{"compound": "transport of a substitutional S atom with an accompanying vacancy on the Al sublattice along the Σ3 (112)[1-10] symmetric tilt grain boundary of CsCl-prototype NiAl", "method": "DFT (r2SCAN)", "remark": "not checked against measurements; may depend on the cell's width; the defect's lowest form includes an antisite, and might come apart", "segregation energy referenced to the identical defect in bulk NiAl (negative values favor segregation) [eV]": -0.67}
{"compound": "diffusion of the Ni self-interstitial along the coincidence interface of NiAl(110) with Ta-terminated WC-type TaN(0001)", "system": "13:20 coincidence cell, rotation angle 16.1°, TaN strained by 1.5% and -0.6%", "method": "DFT (r2SCAN)", "remark": "this method missed its lab check; an idealized interface", "segregation energy referenced to the identical defect in bulk NiAl (negative values favor segregation) [eV]": -2.70}